First-principles data

Within r²SCAN, In2Mg6N (Fm-3m) is found to have a dNN(Mg–N) of 2.15 Å and a dNN(Mg–In) of 3.12 Å.

C7H8O (P21) was studied in r2SCAN+rVV10, where its dNN(H–O) equals 0.99 Å, its dNN(C–H) equals 1.08 Å and its closest C–C contact distance equals 1.39 Å.

CaMgAg4 (C2/m) was studied in r²SCAN, where its closest Ag–Ag contact distance equals 2.83 Å, its dNN(Mg–Ag) equals 2.85 Å and its dNN(Ca–Ag) equals 3.06 Å.

C8H12N12 (P21/c) was studied in r2SCAN+rVV10, where its dNN(C–H) equals 1.09 Å, its closest N–N contact distance equals 1.26 Å and its dNN(C–N) equals 1.29 Å.

Ir2La3O (C2/c) was studied in r²SCAN, where its dNN(La–O) equals 2.33 Å and its closest Ir–Ir contact distance equals 2.66 Å.

Within r²SCAN, Al3NbZr4 (I4/mcm) is found to have a closest Al–Al contact distance of 2.66 Å, a closest Nb–Nb contact distance of 2.66 Å, a dNN(Nb–Al) of 2.79 Å and a dNN(Zr–Al) of 2.91 Å.

Br8Cd3K2 (C2/m) was studied in r2SCAN+rVV10, where its dNN(Cd–Br) equals 2.73 Å and its dNN(K–Br) equals 3.20 Å.

MgMn5O24P6Ti (P1) was studied in r2SCAN+U, where its dNN(P–O) equals 1.49 Å, its dNN(Ti–O) equals 1.83 Å, its dNN(Mn–O) equals 1.86 Å and its dNN(Mg–O) equals 2.06 Å.

Within r2SCAN+U+rVV10, C2H14F2Fe2N2O10S2 (P-1) is found to have a dNN(H–O) of 0.97 Å, a dNN(N–H) of 1.03 Å, a dNN(H–C) of 1.09 Å, a dNN(O–S) of 1.47 Å and a dNN(Fe–F) of 1.95 Å.

GeS4Y5 (I4/m) was studied in r²SCAN, where its dNN(Y–Ge) equals 2.80 Å and its dNN(Y–S) equals 2.80 Å.

Within r²SCAN, CIn2NNb4 (P-3m1) is found to have a dNN(Nb–N) of 2.17 Å, a dNN(Nb–C) of 2.19 Å and a dNN(Nb–In) of 3.03 Å.

Al3Mg2Ni2 (C2/m) was studied in r²SCAN, where its dNN(Ni–Al) equals 2.38 Å and its dNN(Mg–Ni) equals 2.58 Å.

K2Li2O4Si (P-1) was studied in r²SCAN, where its dNN(Si–O) equals 1.61 Å, its dNN(Li–O) equals 1.85 Å and its dNN(K–O) equals 2.63 Å.

Within r²SCAN, Mg3Rh4Sn (P4/mmm) is found to have a dNN(Mg–Rh) of 2.70 Å and a dNN(Rh–Sn) of 2.70 Å.

Within r2SCAN+rVV10, Rb3ErY2Se6 (C2/m) is found to have a dNN(Er–Se) of 2.86 Å, a dNN(Y–Se) of 2.88 Å and a dNN(Rb–Se) of 3.39 Å.

Within r²SCAN, CaMg6Y (Amm2) is found to have a closest Mg–Mg contact distance of 3.17 Å, a dNN(Y–Mg) of 3.29 Å and a dNN(Ca–Mg) of 3.32 Å.